| Formula | Case | Method | Remark | Result |
|---|---|---|---|---|
| Au at the Σ19 symmetric tilt grain boundary of bcc Mo with boundary plane (116) and tilt axis [1-10] | most stable interstitial site, one solute atom per 0.61 nm² | r2SCAN | this method missed its lab check | dopant or impurity segregation energy, bulk Mo substitutional site as zero (negative if trapped) -1.20 eV |
| Ge at the Mo(110)/TiN(001) coincidence interface | one solute atom per 0.84 nm², matched at 12:10 surface cells, rotated by 26.2°, TiN strained by -1.9% and -4.1% | r2SCAN | not checked against measurements; an idealized interface, with no sites tried inside the TiN | ΔE_seg for the most stable segregation site, bulk Mo substitutional reference (negative = attractive) -1.12 eV |
| palladium at the Mo(110)//bcc Ta(110) coincidence interphase boundary | substituting on the most compressed Mo site, one solute atom per 0.63 nm², matched at 9:8 surface cells, rotated by 19.5°, Ta strained by 1.1% and 1.1% | r2SCAN | not checked against measurements; an idealized interface, with no sites tried inside the Ta; an atom of the conductor has entered the other material | dopant or impurity segregation energy, bulk Mo substitutional site as zero (negative if trapped) 0.25 eV |